DFT results

[harmonic transition-state theory on rev-vdW-DF2] *Rh(CH₂CHCH) → *Rh + *CH₂CHCH on Rh(111) (remark: this method missed its lab check on barriers): lg(k_fwd/s⁻¹) at 200 °C = 7.2, lg(k_fwd/s⁻¹) at 300 °C = 8.2, lg(k_fwd/s⁻¹) at 400 °C = 8.9, base-10 logarithm of the per-site reverse rate constant in s⁻¹ at 300 °C and unit coverages = 11.6
[HISS] interstitial H near the interface of amorphous Al2O3 on amorphous InGa3Zn2O8, 3.0 Å into the amorphous InGa3Zn2O8 from interface 2, bonded to 1 O at charge +1, bonded to 1 Ga + 1 In at charge -1 (remark: one site in one model; shallow levels aren't counted; its depth differs with its charge): equilibrium charge state over the entire bandgap of amorphous InGa₃Zn₂O₈ = 1 e
[optB88-vdW//rev-vdW-DF2] surface dissociation step HCN* + * → CH* + N* on Al/Ni-terminated NiAl(110) (remark: the same calculation in rev-vdW-DF2 missed its lab check): forward barrier E_a,fwd, referenced to the adsorbed reactant = 1.26 eV, E_TS relative to the gas-phase reactant = 0.10 eV
[PBEsol] La-doped layered hexagonal Al₀.₆₇Sc₀.₃₃N (12.5% of cation sites, layers held flat), stress-free, one quasi-random Al26Sc16La6N48 cell (remark: not checked against measurements): cell parameter a = 3.596 angstrom, lattice constant c = 4.349 angstrom
[r²SCAN-D4//ωB97X-D3(BJ)] gas-phase reaction Si(CH3)3(OCH3) + Si(OH)(OSiH3)3 → Si(CH3)3(OSi(OSiH3)3) + CH3OH, second reactant: a molecular model of a lone silanol; surface modeled: silica (remark: not checked against measurements): heat of reaction ΔH at 298 K = -25.1 kJ/mol
[RPBE//rev-vdW-DF2] reaction Ti(CH3C(CH3)O)* → Ti* + CH3C(CH3)O* on Si-terminated C54-TiSi2(111) (remark: this method puts whole depositions too far uphill): reaction energy with each species adsorbed separately = 1.10 eV
[HSE06 ΔSCF on r²SCAN+rVV10 geometries] hydroxylated monoclinic HfO2(-111), with 2.3 terminal OH and 2.3 bridging OH per nm², O atom (in C2H6HfO2; bonded to C and Hf) of the adsorbed product of the step O-H* + O-Hf(OMe)3* → (O)2Hf(OMe)2* + MeOH (earlier: Hf(OMe)4 monomer binds at O-H and loses OMe as MeOH), coverage 0.76 per nm² (remark: not checked against measurements; the product may have lower forms): ΔBE(O 1s) vs. O bonded to C and Hf in Hf(OMe)4(g) = -0.23 eV
[HSE06 ΔSCF on r²SCAN geometries] a-InGaZnO₄ (low density, 5.24 g/cc), In atom (neighbours O at 2.09, 2.10, 2.15, 2.28, 2.34 and 2.40 Å; nearest metal Zn at 3.17 Å; 2.78 Å from the defect) at interstitial H (charge +1; as a hydroxyl; nearest metals Zn at 2.5 Å, Zn at 2.5 Å, In at 2.8 Å, In at 2.8 Å and Ga at 2.9 Å) (remark: not checked against measurements; a learned potential made the glass; includes a lasting rearrangement of the glass; without the cell's charged background, about 0.2 eV higher per unit of positive charge): In 3d core-level binding energy shift relative to the In average in the defect-free film = 0.28 eV